Q: What does HSE06 hybrid DFT give for the N<sub>O</sub> defect in baddeleyite-type hafnium oxide (3-coordinated O site, q = +4, 1 unpaired electron(s), off-site N resembling an interstitial next to a vacancy)?
A: The minimum principal value of the onsite force-constant tensor Φ<sub>ii</sub> of the nitrogen atom is 6.9 eV/Å², the on-site force constant of N along the intermediate principal axis is 36.3 eV/Å² and the on-site force constant of N along the stiffest direction is 42.3 eV/Å².

Q: What does HISS give for the C<sub>O</sub> defect in baddeleyite (zirconia) (oxygen site having 3 zirconium neighbours, mean distance 2.09 Å, excess of spin-up over spin-down worth 1 μB at charge +5 and 0 μB at charge +4, charge +5 relaxed to a metastable form) (remark: it has rearranged away from the named sites; one charge is never the lowest (negative U))?
A: The generalised configuration coordinate offset ΔQ between the +5 and +4 charge states is 4.47 amu^½ Å and the max. atomic displacement, +5/+4 is 0.63 Å.

Q: What does optB88-vdW//rev-vdW-DF2 give for the surface reaction SiH<sub>2</sub>I<sub>2</sub>(ads) → SiHI<sub>2</sub>(ads) + H(ads) on CoSi(100) (Co/Si termination, Co precoverage 20.5 nm⁻²) (cell cross-section 1.17 nm^2) (remark: the same calculation in rev-vdW-DF2 missed its lab check on clean surfaces' barriers; an adsorbed state may be short-lived; it may split as it lands; the saddle is mainly another motion than the bond's breaking; further bonds break past the saddle)?
A: The E<sub>TS</sub> − E<sub>IS</sub>, with the adsorbed reactant as initial state is 0.10 eV.

Q: What does HSE06 hybrid DFT give for interstitial Mn in Ge4Se3S [P-1] (an ordered alloy) (remark: a lower state may be missing; less sure for a partly filled d or f shell; a charge may not be stable; this method missed its lab check)?
A: The (+/2+) defect level above the top of the valence band is 0.89 eV, the (+/2+) defect level below the bottom of the conduction band is 0.58 eV, the (0/+) defect level above the top of the valence band is 1.13 eV and the (0/+) defect level below the bottom of the conduction band is 0.34 eV.

Q: What does HSE06 on r2SCAN geometries give for an O atom (bonded to 2 In, 1 Ga and 1 Zn; 3.28 Å from the defect) at an O vacancy holding two H (charge 0; as two H on metals; the missing O was bonded to 2 In and 1 Ga; nearest metals Ga at 2.0 Å, In at 2.0 Å, In at 2.2 Å, Ga at 3.2 Å and Ga at 3.4 Å) in In-Ga-Zn oxide (amorphous, 3:2:1 metal atomic ratio) (remark: such values missed their lab check; a learned potential made the glass)?
A: The nuclear quadrupole coupling constant C_Q of ¹⁷O is -2.61 MHz.

Q: What does r2SCAN meta-GGA give for an In atom (bonded to 5 O; 3.74 Å from the defect) at interstitial H (charge -1; as H on metal; nearest metals Zn at 1.9 Å, In at 2.0 Å, Zn at 2.1 Å, Zn at 2.8 Å and In at 3.3 Å) in amorphous oxide of In and Zn in the atomic ratio 2:1 (remark: such values missed their lab check, which had only other elements; a learned potential made the glass; usually not the lowest form at this charge)?
A: The ¹¹⁵In quadrupolar coupling constant C_Q is 286 MHz and the asymmetry η<sub>Q</sub> of the quadrupole coupling tensor is 0.49.

Q: What does optB86b-vdW give for a bilayer of H-WSeTe (Se-W-Te from the bottom) in AbA CbC stacking (sites lettered from the bottom, anions in capitals) (remark: not checked against measurements)?
A: The valence band maximum with respect to the top-surface vacuum level is -4.231 eV and the E<sub>C</sub> − E<sub>vac</sub>,top is -3.345 eV.

Q: What does DD-r2SCAN give for Ag on Si's site in zinc-blende SiGe [F-43m] (an ordered alloy, net spin 2 μB at charge -1 and 1 μB at charge -2) (remark: the spin is unsure; the carrier changes its orbital on the way; such barriers missed their lab check, and real ones can be far lower)?
A: The Marcus barrier height for electron trapping at the defect with charge -1 is 0.05 eV and the ΔE<sub>b</sub> for h⁺ capture (Marcus), initial charge state -2 is 1.52 eV.